First-principles data

C₁₈H₁₂Br₂O₂ [P2₁] / r2SCAN+rVV10 / nearest neighbours (C–H) 1.08 Å / nearest neighbours (C–O) 1.36 Å / nearest neighbours (C–C) 1.37 Å / nearest neighbours (C–Br) 1.89 Å
Rb2Zn2Te3 [C2/m] / r2SCAN+rVV10 / nearest neighbours (Zn–Te) 2.51 Å / nearest neighbours (Rb–Te) 3.48 Å
Ti₆Ga₂C [Fm-3m] / r2SCAN meta-GGA / nearest neighbours (Ti–C) 2.08 Å / nearest neighbours (Ti–Ga) 2.89 Å
Fe4IrAl5 [Pmmm] / r2SCAN meta-GGA / nearest neighbours (Fe–Al) 2.48 Å / nearest neighbours (Ir–Al) 2.61 Å
Zn₄Ga₂Al [R-3m] / r2SCAN meta-GGA / nearest neighbours (Zn–Ga) 2.60 Å / nearest neighbours (Zn–Zn) 2.70 Å / nearest neighbours (Zn–Al) 2.76 Å
AgAlSiSe₄ [I-4] / r2SCAN+rVV10 / nearest neighbours (Si–Se) 2.29 Å / nearest neighbours (Al–Se) 2.40 Å / nearest neighbours (Ag–Se) 2.63 Å
KNa₂RhF₈ [P2/m] / r2SCAN meta-GGA / nearest neighbours (Rh–F) 1.89 Å / nearest neighbours (Na–F) 2.26 Å / nearest neighbours (K–F) 2.63 Å
LaMnCuC [P4/nmm] / r2SCAN meta-GGA / nearest neighbours (Mn–C) 2.10 Å / nearest neighbours (Cu–Cu) 2.44 Å / nearest neighbours (La–C) 2.83 Å
CsKCuSb [Cmcm] / r2SCAN+rVV10 / nearest neighbours (Cu–Sb) 2.48 Å / nearest neighbours (K–Sb) 3.49 Å / nearest neighbours (Cs–Cu) 3.62 Å
Mo₃Fe₈Ir [P3m1] / r2SCAN meta-GGA / nearest neighbours (Fe–Fe) 2.36 Å / nearest neighbours (Fe–Ir) 2.75 Å / nearest neighbours (Mo–Fe) 2.77 Å
Ba5Sn2Sb6 [Pbam] / r2SCAN+rVV10 / nearest neighbours (Sn–Sb) 2.85 Å / nearest neighbours (Ba–Sb) 3.45 Å
AgBi₅S₈ [F-43m] / r2SCAN+rVV10 / nearest neighbours (Ag–S) 2.60 Å / nearest neighbours (Bi–S) 2.66 Å